* TiNb3CN3 [R3m], (11-20) surface, 6.2 Å film: r2SCAN+SOC electronic DOS in a window of about ±0.2 eV centered on the Fermi energy 0.431 states/eV per atom
* Fe<sub>4</sub>Al<sub>3</sub>Si (110) surface [P4/mmm], slab thickness = 6.0 Å: DFT-r2SCAN electronic DOS in a window of about ±0.2 eV centered on the Fermi energy 0.682 states/eV per atom, spin polarisation in the vicinity of the Fermi level -46.45 %, maximum local spin moment 2.448 μB
* MoReSe4 [Pmmn], sheet, 1 layer: r2SCAN+D3(BJ) electronic DOS in a window of about ±0.2 eV centered on the Fermi energy 0.451 states/eV per atom
* Sc<sub>2</sub>Au<sub>3</sub>In (10-10) surface [P-3m1], slab thickness = 12.3 Å: DFT-HSE06 electronic DOS in a window of about ±0.2 eV centered on the Fermi energy 0.395 states/eV per atom